Within DFT-LDA, La/Al co-doped SrTiO$_3$ perovskite (6 La replacing Sr and 6 Al replacing Ti per 8 f.u.) (one quasi-random cell, stress-free) (remark: not checked against measurements) is found to have an excess energy over a mechanical mixture of 0.25 perovskite SrTiO$_3$ and 0.75 perovskite LaAlO$_3$ of 37.0 meV per formula unit.